Crystal & Case & Method & Remark & Adsorption energy (negative if bound) [eV] \\
\hline
GeBr4 adsorbed on hydroxylated α-Al2O3(0001), with 15.3 bridging OH per nm² & coverage 0.73 per nm², intact & r2SCAN+rVV10 & not checked against measurements & -0.54 \\